DFT results

Compound	Symmetry	Case	Method	Remark	Result
monoclinic F8Ge3	#14	Ge monovacancy (V_{Ge}), site 4e at 0.37 0.09 0.33	r2SCAN+rVV10 with HSE06 band edges	further charges may be stable	charge-state transition level (0/2−) referenced to the VBM 2.11 eV; charge-state transition level (0/2−) under the CBM 3.76 eV
orthorhombic GeNV3	#63	(0 1 0) surface, Ge-terminated, with 2 V beneath	r2SCAN	-	vacuum work function 4.68 eV
orthorhombic ordered Hg0.25Cd0.75Se	#31	Se-on-Hg antisite defect (Se_{Hg})	HSE06	-	charge-state transition level (2+/+) referenced to the VBM 0.14 eV; charge-state transition level (2+/+) under the CBM 1.00 eV; charge-state transition level (+/0) referenced to the VBM 0.32 eV; donor ionization energy (+/0) 0.82 eV
tetragonal Al3FeMn2	#123	(0 0 1) surface, Al-terminated, with Fe beneath	r2SCAN	-	vacuum work function 4.36 eV
orthorhombic Ga2Mg5Sr	#71	(1 0 0) surface, Ga2Mg5Sr-terminated, with Ga2Mg5Sr beneath	r2SCAN	-	vertical relaxation of surface gallium (negative towards the centre of the slab) -0.21 Å; vertical relaxation of surface strontium (negative towards the centre of the slab) -0.27 Å
rhombohedral AgAsSe2	#166	(11-20) surface, AgAsSe2-terminated, with AgAsSe2 beneath, from the bulk band edges	r2SCAN	-	ionization potential 4.71 eV
monoclinic CuP2	#14	(0 0 1) surface, CuP-terminated, with P beneath, from the bulk band edges	HSE06	-	electron affinity 3.85 eV
monoclinic InO4Sb	#14	O monovacancy (V_{O}), site 4e at 0.17 0.17 0.37, in the growth that favours it most	r2SCAN with HSE06 band edges	further charges may be stable	formation energy ΔE_f with the Fermi level at the center of the bandgap 0.03 eV